First-principles data

Within DFT-r2SCAN, rhombohedral yttrium oxyfluoride is found to have a Fröhlich polaron binding energy Ep (hole) of 435 meV and an electron polaron binding energy (Fröhlich model) of 299 meV.
Within DFT-r2SCAN, chalcopyrite ZnGeP2 (I-42d) is found to have a Fröhlich polaron binding energy Ep (hole) of 6 meV and an electron polaron binding energy (Fröhlich model) of 6 meV.
ZrS3 (P21/m) was studied in DFT-r2SCAN, where its Fröhlich polaron binding energy Ep (hole) equals 27 meV and its electron polaron binding energy (Fröhlich model) equals 28 meV.
Within DFT-r2SCAN, 2H-YCuO2 is found to have a Fröhlich polaron binding energy Ep (hole) of 225 meV and an electron polaron binding energy (Fröhlich model) of 95 meV.
Within DFT-r2SCAN, rhombohedral Ho1 K1 S2 (#166) is found to have a Fröhlich polaron binding energy Ep (hole) of 82 meV and an electron polaron binding energy (Fröhlich model) of 71 meV.
α-ZnP2 (P43212) was studied in DFT-r2SCAN, where its Fröhlich polaron binding energy Ep (hole) equals 5 meV and its electron polaron binding energy (Fröhlich model) equals 9 meV.
delafossite silver aluminate (#166) was studied in DFT-r2SCAN, where its Fröhlich polaron binding energy Ep (hole) equals 123 meV and its electron polaron binding energy (Fröhlich model) equals 68 meV.
rhombohedral Al2 As2 Ca1 O7 (#155) was studied in DFT-r2SCAN, where its Fröhlich polaron binding energy Ep (hole) equals 535 meV and its electron polaron binding energy (Fröhlich model) equals 235 meV.
Within DFT-r2SCAN, monoclinic Cu1 S3 Sn1 Y1 (#11) is found to have a Fröhlich polaron binding energy Ep (hole) of 47 meV and an electron polaron binding energy (Fröhlich model) of 50 meV.
Within DFT-r2SCAN, wurtzite-derived magnesium germanium nitride is found to have a Fröhlich polaron binding energy Ep (hole) of 131 meV and an electron polaron binding energy (Fröhlich model) of 58 meV.
rock-salt ScN (Fm-3m) was studied in DFT-r2SCAN, where its Fröhlich polaron binding energy Ep (hole) equals 50 meV and its electron polaron binding energy (Fröhlich model) equals 42 meV.
orthorhombic Al4 Ga1 P5 (#44) was studied in DFT-r2SCAN, where its Fröhlich polaron binding energy Ep (hole) equals 22 meV and its electron polaron binding energy (Fröhlich model) equals 15 meV.
Within DFT-r2SCAN, orthorhombic As1 P1 Si1 Zn1 (#24) is found to have a Fröhlich polaron binding energy Ep (hole) of 7 meV and an electron polaron binding energy (Fröhlich model) of 7 meV.
Ba2ZnTeO6 (Fm-3m) was studied in DFT-r2SCAN, where its Fröhlich polaron binding energy Ep (hole) equals 228 meV and its electron polaron binding energy (Fröhlich model) equals 77 meV.
powellite (calcium molybdate) was studied in DFT-r2SCAN, where its Fröhlich polaron binding energy Ep (hole) equals 280 meV and its electron polaron binding energy (Fröhlich model) equals 281 meV.
alpha-magnesium sulfate was studied in DFT-r2SCAN, where its Fröhlich polaron binding energy Ep (hole) equals 378 meV and its electron polaron binding energy (Fröhlich model) equals 176 meV.
Within DFT-r2SCAN, chalcopyrite magnesium germanium arsenide is found to have a Fröhlich polaron binding energy Ep (hole) of 7 meV and an electron polaron binding energy (Fröhlich model) of 4 meV.
orthorhombic Al2 Ca5 Sb6 (#55) was studied in DFT-r2SCAN, where its Fröhlich polaron binding energy Ep (hole) equals 13 meV and its electron polaron binding energy (Fröhlich model) equals 11 meV.
Within DFT-r2SCAN, tetragonal P2 S6 Zr1 (#84) is found to have a Fröhlich polaron binding energy Ep (hole) of 50 meV and an electron polaron binding energy (Fröhlich model) of 41 meV.
Within DFT-r2SCAN, monoclinic Cu1 In1 S1 Te1 (#9) is found to have a Fröhlich polaron binding energy Ep (hole) of 13 meV and an electron polaron binding energy (Fröhlich model) of 4 meV.
wollastonite (CaSiO3) (P-1) was studied in DFT-r2SCAN, where its Fröhlich polaron binding energy Ep (hole) equals 694 meV and its electron polaron binding energy (Fröhlich model) equals 161 meV.
clinopyroxene magnesium metagermanate (#15) was studied in DFT-r2SCAN, where its Fröhlich polaron binding energy Ep (hole) equals 321 meV and its electron polaron binding energy (Fröhlich model) equals 122 meV.
Within DFT-r2SCAN, triclinic Ag1 Al1 O8 Si3 (#2) is found to have a Fröhlich polaron binding energy Ep (hole) of 855 meV and an electron polaron binding energy (Fröhlich model) of 155 meV.